Calculated properties

platinum silver phosphide Pt<sub>5</sub>AgP (P4/mmm, No. 123), (113) facet by r2SCAN+rVV10 -> workfunction 5.42 eV